Computed values

crystal & space group & system & functional & result \\
\hline
Pb5S2Se2Te & R3m & -2% uniaxial strain parallel to [0001] & HSE06 hybrid DFT & ⟨ε⊥⟩ 0.676 % \\
BaScTe2F & P4/mmm & - & r2SCAN meta-GGA & lowest ω_opt(Γ) (< 0 if imaginary) 50.56 1/cm; lattice thermal conductivity parallel to c (300 K) 7.139 W/m·K \\